When an O atom (bonded to 1 In, 1 Ga and 1 Zn; 2.53 Å from the defect) at interstitial H (charge -1; as H on metal; nearest metals Ga at 1.6 Å, Ga at 2.5 Å, Zn at 2.8 Å, Zn at 2.9 Å and Zn at 3.4 Å) in amorphous In-Ga-Zn oxide (In:Ga:Zn = 1:3:2) is calculated with HSE06 on r2SCAN geometries (remark: such values missed their lab check; a learned potential made the glass; usually not the lowest form at this charge; includes a lasting rearrangement of the glass), the ¹⁷O C_Q is 5.32 MHz.
We ran LAK on r2SCAN geometries on an O atom (bonded to 1 In and 2 Ga at 1.84 to 2.32 Å) in a-InGaZnO4 (cooling rate 3 K/ps) (pristine, quenched model 8) (remark: such values missed their lab check; a learned potential made the glass) and found that its ¹⁷O C_Q is 3.87 MHz.
We ran optB88-vdW//rev-vdW-DF2 on SiH2F2* → SiHF2* + H* on Mo(321) (remark: the same calculation in rev-vdW-DF2 missed its lab check; it probably has a faster way to split) and found that its activation energy (Ea) relative to the adsorbed reactant state is 0.01 eV and its apparent activation barrier, referenced to the gas-phase reactant is -1.90 eV.
When the exchange of a solute Cu atom with a neighboring Au vacancy in Au [Fm-3m] (jump vector (0, 0.5, 0.5) in fractional coordinates, jump length 2.92 Å) is calculated with r²SCAN (remark: not checked against measurements), the migration barrier is 0.42 eV.
We ran r2SCAN+rVV10//rev-vdW-DF2 on c-CH(Si)CHCHCHCH adsorbed on TiSi(210) with Si termination (cell axes b < c < a) (remark: the same calculation in rev-vdW-DF2 missed its lab check) and found that its formation energy relative to SiH4(g), CH4(g) and H2(g) is 6.13 eV.
When gaseous Rh(hfac)⁺ (cation of: (hexafluoroacetylacetonato)rhodium) is calculated with ωB97M-V//ωB97X-D3(BJ), the spin multiplicity of the ground state is 2.
When a free-standing ZrO2 slab (parent phase: monoclinic P21/c, orientation: (-111), cation layers: 5) (5 H2O adsorbed on each surface per 44 Å² cell) is calculated with r2SCAN+rVV10 (remark: not checked against measurements; some molecules are loosely bound and turn easily; sensitive to the arrangement of H), the abs(E_vac(top face) − E_vac(bottom face)) is 0.00 eV and the IP − IP_bare (each from the bulk valence band edge and averaged over both faces) is -1.40 eV.
We ran rev-vdW-DF2 on CO2* on the Si-terminated RhSi(011) surface (MnP structure type, axes b < a < c) and found that its ΔZPVE on adsorption is 0.01 eV, its Bader net charge Q_ads is -0.98 e, its Δφ on adsorption at 1.58 nm² per adsorbate is 0.43 eV and its largest harmonic frequency of the adsorbed species is 1704 cm⁻¹.